Computed values

Ti<sub>2</sub>FeIr<sub>2</sub>AuAl<sub>2</sub> (No. 115) by r2SCAN meta-GGA => intraband plasma frequency 3.62 eV, square root of the mean-square Fermi velocity 3.91 ×10⁵ m/s, figure of merit ρ<sub>0λ</sub> 15.6 ×10⁻¹⁶ Ω m², lowest Drude plasma frequency 3.43 eV, maximum plasma energy ħω_p 3.96 eV, resistivity scaling figure of merit ρλ for the best axis 13.5 ×10⁻¹⁶ Ω m²